Within PBE, Ga substituting for C in LiC (Immm) (1 in 16) (remark: doubtful) is found to have a mean distance from the doped site to its nearest neighbour of 1.796 Å.
Within PBE, nitrogen incorporated on the oxygen sublattice (N(O)) (site 2 of 6) in monoclinic SnSiO₄ (P2, No. 3) (8.33% N-doped) is found to have a mean distance from the doped site to its nearest neighbour of 1.803 Å and a change in volume per atom of 0.559 %.
Within r²SCAN, fluorine incorporated on the oxygen sublattice (F(O)) (site 2 of 2) in orthorhombic barium peroxide (Pnma, No. 62) (substitution level 1/16) is found to have a mean distance from the doped site to its nearest neighbour of 2.551 Å and a change in volume per atom of 7.844 %.
N substituting for O (1-fold site) in BiAuO3 (Ama2) (16.7% N) was studied in PBEsol (remark: doubtful), where its mean distance from the doped site to its nearest neighbour equals 1.993 Å.